* FeNi4Pt4 in I4/mmm, tetragonal: r²SCAN Fe 3d projected DOS at the Fermi level (states/eV per Fe atom) 0.18, Ni 3d projected DOS at the Fermi level (states/eV per Ni atom) 0.69, Pt 5d projected DOS at the Fermi level (states/eV per Pt atom) 0.32
* Cu2Si2As3P in C2, monoclinic: r²SCAN E_f -0.08 eV/atom